Calculated properties

cadmium-doped InAlP2 (P-4m2) containing 3.4×10²⁰ cm⁻³ of substitutional Cd_Al (3.12% of that sublattice) (ordered alloy supercell, periodic charge-neutral doping, pristine r2SCAN lattice constants) was studied in r²SCAN (remark: not checked against measurements), where its direction-averaged linear strain of the lattice at zero stress equals 0.115 %, its relative change in lattice parameter c on relaxing the cell equals 0.126 %, its strain ⊥ c expected on cell optimisation equals 0.109 %, its dopant-induced linear strain normalized to dopant density equals 3.37 Å3 and its calculated change in Eg due only to the lattice strain from the dopants equals 0.005 eV.